Calculated properties

Task: estimate the r²SCAN result for Zn2GeSe4 (No. 121).
Answer: phonon cutoff frequency 291 cm⁻¹, zone-center wavenumber νLO of the highest longitudinal mode 291 cm⁻¹, phonon band center 157 cm⁻¹, Debye temperature from the mean phonon frequency 301 K, largest phonon band gap 22 cm⁻¹ and energy of zero-point lattice vibrations 29.2 meV atom⁻¹

Q: What does r2SCAN + spin-orbit coupling give for holes in SrZnSi (No. 194) (remark: The undoped crystal's own electrons and holes change the coefficient by 10 μV/K or more up to 10²⁰ per cm³ at 300 K, up to 10²⁰ at 600 K and up to 10²¹ at 900 K, and the second set's often at heavier doping and lower temperature too. Those values, of which some even have their sign reversed, hang on the overlap, and on giving electrons and holes the same relaxation time. r2SCAN can close a real gap. HSE06 gives these bands no gap)?
A: The maximum power factor per unit relaxation time (PF/τ) at 300 K is 1.6 ×10¹⁰ W/(m K² s), the maximum power factor per unit relaxation time (PF/τ) at 600 K is 4.9 ×10¹⁰ W/(m K² s) and the maximum power factor per unit relaxation time (PF/τ) at 900 K is 8.6 ×10¹⁰ W/(m K² s).

Task: estimate the r2SCAN + spin-orbit coupling result for holes in Sr3Lu2O6 (I4/mmm).
Answer: Seebeck coefficient at 300 K and a carrier concentration of 1e+18 cm⁻³ 678 μV K⁻¹, Seebeck coefficient at 300 K and a carrier concentration of 1e+19 cm⁻³ 480 μV K⁻¹, Seebeck coefficient at 300 K and a carrier concentration of 1e+20 cm⁻³ 283 μV K⁻¹ and Seebeck coefficient at 300 K and a carrier concentration of 1e+21 cm⁻³ 105 μV K⁻¹

Q: What does r2SCAN+U give for CrSnVO6 (P42nm) (at 300 K)?
A: The lattice thermal conductivity κL is 8.2 W m-1 K-1, the lattice thermal conductivity κl in the absence of isotopic disorder is 8.3 W m-1 K-1, the κph with boundary scattering for 100 nm grains is 5.5 W m-1 K-1, the lattice contribution to the thermal diffusivity is 2.8 mm²/s, the constant-volume volumetric heat capacity ρc_v is 2.89 MJ/(m³ K) and the heat-capacity-weighted relative anharmonic linewidth (% of phonon frequency) is 2.4.

Q: What does HSE06 + spin-orbit coupling give for AgGaSnTe4 (I-4)?
A: The S (undoped, τ ∝ 1/DOS, 600 K) is 170 μV K⁻¹ and the S (undoped, τ ∝ 1/DOS, 900 K) is 31 μV K⁻¹.

Task: estimate the r2SCAN + spin-orbit coupling result for electrons in paraelectric SbSI (Pnma).
Answer: Seebeck coefficient at 600 K and a carrier concentration of 1e+18 cm⁻³ -607 μV K⁻¹, Seebeck coefficient at 600 K and a carrier concentration of 1e+19 cm⁻³ -409 μV K⁻¹, Seebeck coefficient at 600 K and a carrier concentration of 1e+20 cm⁻³ -214 μV K⁻¹ and Seebeck coefficient at 600 K and a carrier concentration of 1e+21 cm⁻³ -57 μV K⁻¹

Q: What does r²SCAN give for MgPt5As (P4/mmm)?
A: The Mg RMS displacement per axis at 0 K is 0.053 Å, the Pt RMS displacement per axis at 0 K is 0.030 Å and the As RMS displacement per axis at 0 K is 0.037 Å.

Task: estimate the HSE06 + spin-orbit coupling result for holes in LiMgVO4 (Cmcm).
Answer: Seebeck coefficient at 300 K and a carrier concentration of 1e+18 cm⁻³ 599 μV K⁻¹, Seebeck coefficient at 300 K and a carrier concentration of 1e+19 cm⁻³ 402 μV K⁻¹, Seebeck coefficient at 300 K and a carrier concentration of 1e+20 cm⁻³ 217 μV K⁻¹ and Seebeck coefficient at 300 K and a carrier concentration of 1e+21 cm⁻³ 96 μV K⁻¹

Q: What does r2SCAN+U give for BaVSi2O7 (Cmcm) (at 600 K)?
A: The cubic force at classical thermal amplitudes (% of harmonic) is 20, the 4ph percentage of the scattering rate of heat-carrying modes is 18 and the percent of lattice heat conduction due to interband phonon tunneling is 17.

Q: What does r2SCAN + spin-orbit coupling give for GaAlP2 (No. 160)?
A: The ni(900 K) is 1.3e+15 cm⁻³.

Q: What does HSE06 + spin-orbit coupling give for electrons in CaMg(AsO4)F (C2/c)?
A: The Seebeck coefficient at 300 K and a carrier concentration of 1e+18 cm⁻³ is -397 μV K⁻¹, the Seebeck coefficient at 300 K and a carrier concentration of 1e+19 cm⁻³ is -207 μV K⁻¹ and the Seebeck coefficient at 300 K and a carrier concentration of 1e+20 cm⁻³ is -66 μV K⁻¹.

Q: What does r²SCAN give for the O 1s core level of Ge3Sb2O9 (P63/m) (reference: IrO2, in space group 136)?
A: The EB measured from E_VBM is 529.60 eV, the chemical shift of the core level is -0.40 eV, the initial-state component of the XPS chemical shift is -2.35 eV and the final-state contribution to the core-level shift is 1.95 eV.